HISS gives a regular Zr-O bond near the interface of monoclinic ZrO2(001) on amorphous SiO2 (0.3 Å into the monoclinic ZrO2 from interface 1, total charge 0, reaction: Zr-O + H2 → Zr-H + H-O) (remark: one path at one site in one model; not checked against measurements) an initial-state energy relative to the isolated neutral site and gas-phase H₂ of 0.03 eV, an energy of the transition state with respect to the neutral site plus free H₂ of 1.76 eV and a formation energy of the final state from the neutral site and gas-phase H₂ of 1.11 eV.

HSE06 predicts that an unbroken Si–Si bond near the interface of SiO₂ with relaxed Si₀.₅Ge₀.₅(001) (0.7 Å into the Si0.5Ge0.5 from interface 2, total charge 0, reaction: Si-Si + H2 → Si-H + H-Si) (remark: one path at one site in one model; not checked against measurements) has an initial-state energy relative to the isolated neutral site and gas-phase H₂ of 0.33 eV, an energy of the transition state with respect to the neutral site plus free H₂ of 2.39 eV and a formation energy of the final state from the neutral site and gas-phase H₂ of 1.25 eV.